Calculated properties

Ni2GeSi in P21/m, at 300 K | r2SCAN meta-GGA | upper cut-off frequency enclosing 50% of the integrated spectral thermal conductivity κ(ω): 75 cm⁻¹ | upper cut-off frequency enclosing 90% of the integrated spectral thermal conductivity κ(ω): 172 cm⁻¹
monoclinic Mn₂HfTe₄ in C2/m, at 600 K | r²SCAN+rVV10 | upper cut-off frequency enclosing 50% of the integrated spectral thermal conductivity κ(ω): 36 cm⁻¹ | upper cut-off frequency enclosing 90% of the integrated spectral thermal conductivity κ(ω): 103 cm⁻¹
GeSiON2 in P21, at 300 K | r2SCAN meta-GGA | upper cut-off frequency enclosing 50% of the integrated spectral thermal conductivity κ(ω): 76 cm⁻¹ | upper cut-off frequency enclosing 90% of the integrated spectral thermal conductivity κ(ω): 166 cm⁻¹
LaAl(BO3)2 in R-3, at 600 K | r2SCAN meta-GGA | upper cut-off frequency enclosing 50% of the integrated spectral thermal conductivity κ(ω): 73 cm⁻¹ | upper cut-off frequency enclosing 90% of the integrated spectral thermal conductivity κ(ω): 379 cm⁻¹